Compound, Space group, System, Functional, Remark, Result
"Si(100)-(2×1) with 0.5 ML OH and 0.5 ML H (one of each on every dimer, OH all on one side of the row)", -, "band of the Hf-O stretch of O bonded to Hf and Si (mixed with the motion of the slab's own bonds; Si-O stretch of O bonded to Hf and Si; one mode per cell) at the reacting site before the step O-H* + O-HfCl3* → (O)2HfCl2* + HCl (earlier: HfCl4 binds at O-H and loses Cl as HCl), lateral cell size 1.2 nm²", rev-vdW-DF2, not checked against measurements, surface-normal component of the infrared intensity per cell 2.2 km/mol
"Ru(0001) with 0.25 ML of O in hcp hollows, (2×2)", -, "band of the symmetric C-H stretch of CH3 bonded to Ru (one mode per cell) at the reacting site after the step InMe3 → InMe2* + Me*, lateral cell size 1.0 nm²", DFT (PBEsol), another conformer than in r2SCAN+rVV10; the product may have lower forms, average length of the stretching bonds 1.111 Å
amorphous La₂Hf₂O₇ with one added Ru atom, -, E_F = E_g/2 above the VBM, DD-PBE0 on r2SCAN geometries, not checked against measurements; a learned potential made the glass, thermodynamically stable charge state 2 e
bare Rh(111), -, "ordered monolayer of the phosphonic acid C11H25O3P (R-PO(OH)2 → RPO3H* + ½ H2, R = undecyl)", rev-vdW-DF2, this kind of calculation missed its lab check, "most stable coverage by energy per molecule (among 3.22, 4.02 and 4.6) 4.02 molecules/nm²"
"ZB ZnS(110) at a coverage of 1 H₂S per top-layer Zn (2/3 as H₂S*, 1/3 as SH* + H*)", -, "band of the rock of CH3 bonded to Si (mixed with the antisymmetric Si-C stretch of CH3 bonded to Si; the 2nd highest in wavenumber of 3 such; 2 modes per cell) at the reacting site after the step S-H* + SiMe3(NMe2) → S-SiMe3* + HNMe2, lateral cell size 1.2 nm²", rev-vdW-DF2, the product may have lower forms, harmonic vibrational frequency (intensity-weighted average) 758 1/cm
In-Zn-O in the amorphous phase (In:Zn at. ratio 1:5), -, "Zn atom (neighbours O at 1.92, 1.94 and 2.14 Å; H at 1.62 Å; nearest metal Zn at 2.66 Å; 1.62 Å from the defect) at interstitial H (charge -1; as H on metal; nearest metals Zn at 1.6 Å, Zn at 1.9 Å, Zn at 2.1 Å, Zn at 3.0 Å and Zn at 3.1 Å)", DFT (r2SCAN), such values missed their lab check; a learned potential made the glass; usually not the lowest form at this charge, QCC C_Q for Zn-67 26.4 MHz; η (EFG) 0.31
α-quartz germanium dioxide, "P3₁21, No. 152", "Hf–vacancy defect pair (Hf_Ge–V_Ge), charge -1, spin 1/2, about C1 symmetry, nucleus: Ge with 4 O at 1.73 to 1.85 Å, 2.73 Å from the atom with the most spin", hybrid DFT (HSE06), the isotropic part lacks core polarization, a_iso(⁷³Ge) 9.38 MHz; anisotropic ⁷³Ge hyperfine coupling constant b (A∥ = a + 2b) 0.25 MHz
In-Ga-O in the amorphous phase (In:Ga at. ratio 1:2), -, "O atom (neighbours Ga at 1.86 Å (which has 4 O), Ga at 1.87 Å (4 O), In at 2.10 Å (4 O)), quenched, defect-free, sample ID 7, 1 eV broadening applied, energy calibrant: measured ZnO peak", LAK with a full core hole on r2SCAN geometries, such values missed their lab check; a learned potential made the glass, "O K-edge onset energy (σ = 0.25 Mb) 532.22 eV; center of mass of the O K-edge XAS spectrum between 528 and 548 eV 538.22 eV; 1st peak energy in O K-XANES (of 3 peaks) 535.7 eV; O K-edge XAS peak position (peak 2 of 3) 537.7 eV; E_peak (O K-edge absorption, peak 3 of 3) 541.0 eV"
MgO, Fm-3m, "Ni on Mg's site, charge 0, spin 1, about Oh symmetry, nucleus: Ni with 6 O at 2.11 Å, part of the defect and with the most spin", r2SCAN on HSE06 geometries, "transition-metal guests' couplings missed their lab check; the orbital term is left out, and may be large", axial nickel-61 hyperfine coupling constant b (convention A∥ = a + 2b) 0.00 MHz
second transition state in the aqueous oxidation of the Si-Si bond of Si(SiH₃)₂(OH)-SiH₃ (a cluster model of silicon) by H₂O₂, -, "4 further explicit waters, etchant at 1 mol/L, multistep oxidation; at this point: Si-O forms, Si-Si breaks, O-O breaks and H transfer", B3LYP-D4/C-PCM, -, Si–Si_LG distance (LG: leaving group) 2.472 Å; magnitude of the imaginary wavenumber 116 1/cm
In-Zn-O in the amorphous phase (In:Zn at. ratio 1:2), -, "Zn atom (neighbours O at 1.93, 1.94, 2.01 and 2.05 Å; nearest metal Zn at 2.85 Å; 2.39 Å from the defect) at interstitial H (charge +1; as a hydroxyl; nearest metals Zn at 2.4 Å, Zn at 2.4 Å, Zn at 2.5 Å, Zn at 2.6 Å and In at 2.8 Å)", LAK ΔSCF on r2SCAN geometries, "not checked against measurements; a learned potential made the glass; without the cell's charged background, about 0.2 eV higher per unit of positive charge", ΔBE(Zn 2p) relative to the Zn mean in the defect-free film 0.35 eV
clean gold (111) surface, -, "ordered monolayer of the carboxylic acid C11H5F17O2 (R-COOH → RCOO* + ½ H2, R = 1H,1H,2H,2H-perfluorodecyl), 3.43 molecules per square nanometre, with 1 in the computational cell", r2SCAN+rVV10 on rev-vdW-DF2 geometries, this kind of calculation missed its lab check; such changes were mostly too negative; without the herringbone reconstruction, Φ_coated − Φ_uncoated 1.18 eV
gaseous SbCl, -, name: antimony monochloride, G0W0@ωB97X-D3(BJ)//ωB97X-D3(BJ), not checked against measurements, "E_B of occupied level 7 (numbered from the HOMO, degenerate levels grouped) 17.7 eV; E_B of occupied level 8 (numbered from the HOMO, degenerate levels grouped) 24.9 eV"
Cu (copper), "Fm-3m, No. 225", "substitutional Ti-F pair (both on Cu sites), supercell of 108 sites, relaxed pair distance 4.43 Å, unrelaxed 4.37 Å, 1 shared host neighbour", DFT (r2SCAN), this method missed its lab check on indium's pairs in Cu and Ag, binding energy (positive for attraction) 0.062 eV
amorphous TeO₂ network, -, "reaction Te-O + NH3 → Te-NH2 + H-O of one molecule with one Te-O bond, attack on the Te of an TeO4 unit at one 1.95 Å bond chosen for a low saddle point, leaving O shared by 2 Te with a bridging angle of 134°", r2SCAN+rVV10, a learned potential made the glass; leaves out any barrier to the bond's final parting, ΔE_ZPE at the TS (vs. free gas + empty glass) -0.01 eV
α-cristobalite SiO2(101) with 4.9 single silanols per nm², -, "band of the bend of OH bonded to Hf and Si (one mode per cell) at the reacting site after the step O-HfBr3* + H → O-HfBr2* + HBr (earlier: HfBr4 binds at O-H and loses Br as HBr), 1.6 nm² cell", rev-vdW-DF2, not checked against measurements; the product may have lower forms, surface-normal component of the infrared intensity per cell 95 km/mol
In-Ga-O in the amorphous phase (In:Ga at. ratio 1:5), -, "O atom (bonded to 2 In and 1 Ga; 2.78 Å from the defect) at an O vacancy holding one H (charge +1; as H on metal; the missing O was bonded to 1 In and 2 Ga; nearest metals Ga at 1.9 Å, Ga at 2.1 Å, In at 2.2 Å, Ga at 3.6 Å and Ga at 3.6 Å)", LAK on r2SCAN geometries, such values missed their lab check; a learned potential made the glass, ¹⁷O NMR quadrupolar coupling parameter C_Q -5.23 MHz
the gas-phase dissociative ionization e⁻ + NMe3 → NMe2⁺ (rearranged) + CH3 + 2 e⁻, -, parent molecule: trimethylamine, ωB97M-V//ωB97X-D3(BJ), -, thermodynamic energy threshold E_thr at 0 K 9.04 eV
Al-doped Σ5 (310)[001] symmetric tilt grain boundary in bcc W, -, "on W sites, solute coverage 1.26 atoms/nm²", LAK + Landauer transport, the same calculation in r2SCAN missed its lab check on pure metals' clean boundaries; may not be converged, additional specific resistance due to the solute 0.23 fΩ m²; RA 1.52 fΩ m²; average reflection probability R 53.7 %; area-normalized Landauer conductance 0.3542 ×10¹⁵ S/m²
reaction MoCp2Cl* → MoCp2* + Cl* on Mo(110), -, -, r2SCAN+rVV10//rev-vdW-DF2, "the same calculation in rev-vdW-DF2 missed its lab check; an adsorbate's ring lies on the surface, and has nearly left its metal", activation energy from the adsorbed reactant 0.18 eV
"amorphous multicomponent oxide with In, Ga and Zn cations in a mole ratio of 10:1:1", -, "In atom (bonded to 5 O; 3.85 Å from the defect) at interstitial H (charge -1; as a hydroxyl; nearest metals In at 2.4 Å, In at 2.7 Å, In at 2.8 Å, Ga at 2.9 Å and In at 3.4 Å)", DFT (r2SCAN), "not checked against measurements; a learned potential made the glass; the structure isn't a minimum in HSE06; it may ionize in a larger cell; metals trap two of the electrons, and in HSE06 such forms are almost never as stable as charge +1; includes a lasting rearrangement of the glass; without the cell's charged background, about 0.2 eV higher per unit of positive charge; with the core hole its sign may differ", initial-state In 1s core-level shift (CLS) from the mean In binding energy in the defect-free film 0.56 eV; initial-state In 1s core-level binding energy shift relative to the same atom in the defect-free structure 0.16 eV
corundum (alumina), -, "Si–H defect pair (Si_Al–Hᵢ), total magnetization (μB): 0 for q = +2, 1 for q = +1", DD-r2SCAN, it has rearranged away from the named sites; one charge is never the lowest (negative U); the pair isn't bound at some charges; one vibration describes it poorly; from an extrapolated curve; such values missed their lab check, dimensionless Huang–Rhys coupling constant S for the defect relaxing in charge state +1 from its charge +2 geometry 59
cubic yttrium oxide, "Ia-3, No. 206", "F–N defect pair (F_O–N_O), charge -1, spin 1/2, about C1 symmetry, nucleus: O with 4 Y at 2.21 to 2.29 Å, 2.25 Å from the atom with the most spin", DD-PBE0 on HSE06 geometries, "this charge is never the stable one; the sign means little, as η is near 1", quadrupolar coupling constant χ of oxygen-17 0.87 MHz
clean GaN(10-10) slab, -, "band of the antisymmetric C-H stretch of CH3 bonded to Si (the 3rd highest in wavenumber of 3 such; 2 modes per cell) at the reacting site after the step SiMe3(NMe2) → SiMe3* + NMe2*, lateral cell size 1.0 nm²", r2SCAN+rVV10, the product may have lower forms, harmonic vibrational frequency (intensity-weighted average) 3037 1/cm; anharmonic frequency (Morse estimate) 2907 1/cm; harmonic wavenumber with deuterium substituted for hydrogen 2242 1/cm
Ga-Zn-O in the amorphous phase (Ga:Zn at. ratio 1:5), -, "O atom (of a hydroxyl; neighbours Zn at 1.94 Å (which has 4 O), Zn at 2.01 Å (4 O), Zn at 2.10 Å (4 O); H at 0.994 Å; 0.99 Å from the defect) at interstitial H (charge +1; as a hydroxyl; nearest metals Zn at 2.5 Å, Ga at 2.5 Å, Zn at 2.5 Å, Zn at 2.6 Å and Zn at 2.7 Å)", r2SCAN with a full core hole, such values missed their lab check; a learned potential made the glass, "O K-edge absorption onset shift relative to the same atom without the defect 1.87 eV; ΔE_centroid (O K-edge XAS, relative to the same atom without the defect) 1.05 eV"
Ni(iPr-dad)2 adsorbed on Ni(111), -, "iPr-dad: 1,4-diisopropyl-1,4-diazabutadiene", detailed balance with unit sticking on rev-vdW-DF2, this method missed its lab check on binding energies, "desorption rate constant at 200 °C, log10(k/s⁻¹) -9.9; desorption rate constant at 300 °C, log10(k/s⁻¹) -4.3; desorption rate constant at 400 °C, log10(k/s⁻¹) -0.5"
Ge (germanium), -, "Hg at a substitutional site, at the measured lattice, charge -1, spin 1/2, about Cs symmetry, nucleus: Ge with 4 Ge at 2.45 Å, 3.94 Å from the atom with the most spin, mean of 2 alike", hybrid DFT (HSE06), probably depends on the cell's size; sensitive to the k-mesh; the isotropic part lacks core polarization, a_iso(⁷³Ge) -5.54 MHz; anisotropic ⁷³Ge hyperfine coupling constant b (A∥ = a + 2b) -2.20 MHz
gallium vacancy near the interface of SiO₂ with the two polar faces of Al₀.₂₅Ga₀.₇₅N, -, "0.8 Å into the Al0.25Ga0.75N from interface 1, the metal face, (0001), of Al0.25Ga0.75N against SiO2, at a site bonded to 3 N + 1 O", hybrid DFT (HSE06), one site in one model; one charge is only metastable; the defect moves or rebonds away from this site; includes a wider rearrangement of the stack; not converged with the cell's size; this method missed its lab check, "E(+4/+3) − E_V, with E_V of Al₀.₂₅Ga₀.₇₅N -0.27 eV; depth of the (+4/+3) level below the Al₀.₂₅Ga₀.₇₅N conduction band minimum 3.99 eV; Fermi level above the amorphous SiO₂ VBM at which charge states +4 and +3 have equal formation energy 0.71 eV; conduction band minimum of amorphous SiO₂ minus the (+4/+3) charge transition level 6.77 eV"
monoclinic zirconia, -, "C–Si defect pair (C_O–Si_Zr), charge +1, spin 1/2, on the O site with 4 Zr at a mean 2.21 Å, about C1 symmetry, nucleus: Si with 3 O at 1.64 to 1.67 Å and 1 C at 1.86 Å, part of the defect, 1.86 Å from the atom with the most spin", r2SCAN on HSE06 geometries, this charge is never the stable one, N↑ − N↓ in the atom's Voronoi cell 0.023 electrons
In-Ga-O in the amorphous phase (In:Ga at. ratio 1:1), -, "In atom (bonded to 5 O; 3.61 Å from the defect) at an O vacancy (charge 0; the missing O was bonded to 3 Ga; nearest metals Ga at 1.5 Å, Ga at 1.6 Å, Ga at 2.4 Å, In at 3.4 Å and Ga at 3.4 Å)", HSE06 on r2SCAN geometries, "such values missed their lab check, which had only other elements; a learned potential made the glass", ¹¹⁵In nuclear quadrupole coupling constant (C_Q) -314 MHz
ordered AlSb₀.₅As₀.₅, "P-4m2, No. 115", "Cl incorporated on the As sublattice, atomically ordered alloy", hybrid DFT (HSE06), "spin-orbit coupling matters here, and is left out", (0/+2) CTL above the VBM 0.75 eV; (0/+2) CTL below the CBM 0.59 eV
zinc-blende SiGe, F-43m, "vacancy of Ge next to a vacancy of Si, an ordered alloy, charge +1, spin 1/2, about Cs symmetry, nucleus: Si with 4 Ge at 2.40 Å, 11.8 Å from the atom with the most spin", PBEsol on HSE06 geometries, -, N↑ − N↓ in the atom's Voronoi cell 0.009 electrons